Calculated properties

crystal  space group  system  functional  average screening-induced shift of the tellurium 3d5/2 level [eV]
AsCuTe  Pnma  -  r²SCAN  0.52
Cu$_{2}$Te$_{3}$Ti  C2/m  -  r²SCAN  0.65
Cu$_{3}$HfTe$_{4}$  P2$_{1}$/m  element: Te  r²SCAN  0.49